Simulation summary

We ran r2SCAN on the tetragonal WSc$_2$O$_6$(001) surface in P4$_2$/mnm, No. 136 (Sc termination above 2 O) and found that its perpendicular relaxation of the outermost scandium atoms away from the slab's central plane is -0.22 Å.
When the rhombohedral ZnAg$_7$F$_{12}$(11$\bar{2}$0) surface in R$\bar{3}$, No. 148 (F termination above Ag) is calculated with r2SCAN, the perpendicular relaxation of the outermost fluorine atoms away from the slab's central plane is 0.04 Å.
When the hexagonal TlTi$_2$C(0001) surface in P6$_3$/mmc, No. 194 (a half-occupied layer of Tl termination above Ti) is calculated with r2SCAN, the perpendicular relaxation of the outermost thallium atoms away from the slab's central plane is 0.02 Å.
When the hexagonal CoK$_6$Se$_4$(11$\bar{2}$0) surface in P6$_3$mc, No. 186 (K termination above KSe) is calculated with r2SCAN+rVV10, the perpendicular relaxation of the outermost potassium atoms away from the slab's central plane is -0.04 Å.
When the orthorhombic Sn$_2$BF$_7$(001) surface in Pnma, No. 62 (Sn termination above F) is calculated with r2SCAN+rVV10, the perpendicular relaxation of the outermost tin atoms away from the slab's central plane is -0.09 Å.
We ran r2SCAN on the orthorhombic W$_3$Ti(112) surface in Immm, No. 71 (W3Ti termination above W3Ti) and found that its perpendicular relaxation of the outermost tungsten atoms away from the slab's central plane is -0.08 Å and its perpendicular relaxation of the outermost titanium atoms away from the slab's central plane is 0.01 Å.
We ran r2SCAN+U on the orthorhombic Fe$_2$Sr$_3$O$_5$(101) surface in Immm, No. 71 (a half-occupied layer of O termination above FeO, O and Sr) and found that its perpendicular relaxation of the outermost oxygen atoms away from the slab's central plane is -0.44 Å.
We ran r2SCAN on the (100) surface of TbIrSi in Pnma (ending in half a plane of Tb over Ir, Si, Si, Ir, 2 Tb and Ir) and found that its perpendicular relaxation of the outermost terbium atoms away from the slab's central plane is -0.19 Å.
We ran r2SCAN on the Heusler GaMnCo$_2$(110) surface in Fm$\bar{3}$m, No. 225 (GaMnCo2 termination above GaMnCo2) and found that its perpendicular relaxation of the outermost cobalt atoms away from the slab's central plane is 0.06 Å, its perpendicular relaxation of the outermost manganese atoms away from the slab's central plane is -0.04 Å and its perpendicular relaxation of the outermost gallium atoms away from the slab's central plane is -0.03 Å.
We ran r2SCAN on the (100) surface of Sc3P in Pnma (ending in Sc over P) and found that its perpendicular relaxation of the outermost scandium atoms away from the slab's central plane is -0.18 Å.
When the tetragonal CuYOTe(101) surface in P4/nmm, No. 129 (Te termination above CuO) is calculated with r2SCAN, the perpendicular relaxation of the outermost tellurium atoms away from the slab's central plane is 0.18 Å.
When the (10-11) surface of Zr4O in R-3 (ending in half a plane of O over Zr, Zr, Zr and O) is calculated with r2SCAN, the perpendicular relaxation of the outermost oxygen atoms away from the slab's central plane is -0.17 Å.
We ran r2SCAN on the orthorhombic FeB(001) surface in Cmcm, No. 63 (a half-occupied layer of FeB termination above FeB) and found that its perpendicular relaxation of the outermost iron atoms away from the slab's central plane is -0.24 Å and its perpendicular relaxation of the outermost boron atoms away from the slab's central plane is -0.18 Å.
We ran r2SCAN on the orthorhombic PdTiSi(210) surface in Pnma, No. 62 (Si termination above Ti) and found that its perpendicular relaxation of the outermost silicon atoms away from the slab's central plane is 0.01 Å.
When the fergusonite TaLuO$_4$(010) surface in C2/c, No. 15 (2 O termination above Lu) is calculated with r2SCAN, the perpendicular relaxation of the outermost oxygen atoms away from the slab's central plane is -0.02 Å.
When the (100) surface of TmRuB2 in Pnma (ending in Tm over 2 B) is calculated with r2SCAN, the perpendicular relaxation of the outermost thulium atoms away from the slab's central plane is -0.11 Å.
When the hexagonal GaFe$_3$Ge$_2$(10$\bar{1}$1) surface in P6/mmm, No. 191 (a half-occupied layer of Fe termination above Ge) is calculated with r2SCAN, the perpendicular relaxation of the outermost iron atoms away from the slab's central plane is -0.12 Å.
We ran r2SCAN on the (001) surface of EuPdGa3 in Cmcm (ending in half a plane of EuPdGa over 2 Ga) and found that its perpendicular relaxation of the outermost palladium atoms away from the slab's central plane is -0.43 Å, its perpendicular relaxation of the outermost gallium atoms away from the slab's central plane is -0.07 Å and its perpendicular relaxation of the outermost europium atoms away from the slab's central plane is -0.16 Å.
When the (10-1) surface of WSiO5 in C2/c (ending in half a plane of SiO over O) is calculated with r2SCAN, the perpendicular relaxation of the outermost oxygen atoms away from the slab's central plane is 0.51 Å and the perpendicular relaxation of the outermost silicon atoms away from the slab's central plane is -1.65 Å.
We ran r2SCAN on the (010) surface of Zr3AlN in Cmcm (ending in half a plane of Al over 2 Zr) and found that its perpendicular relaxation of the outermost aluminum atoms away from the slab's central plane is -0.12 Å.
We ran r2SCAN on the monoclinic YLiKF$_5$(11$\bar{1}$) surface in P2$_1$/c, No. 14 (2 F termination above K) and found that its perpendicular relaxation of the outermost fluorine atoms away from the slab's central plane is 0.01 Å.
When the (001) surface of AgCoF5 in C2/c (ending in half a plane of F over F and F) is calculated with r2SCAN+U, the perpendicular relaxation of the outermost fluorine atoms away from the slab's central plane is -0.16 Å.
When the (110) surface of Sr3Sn2O7 in I4/mmm (ending in half a plane of O over Sr3Sn2O3) is calculated with r2SCAN, the perpendicular relaxation of the outermost oxygen atoms away from the slab's central plane is -0.39 Å.
When the orthorhombic Pd$_2$Si(210) surface in Pnma, No. 62 (Si termination above Pd) is calculated with r2SCAN, the perpendicular relaxation of the outermost silicon atoms away from the slab's central plane is -0.16 Å.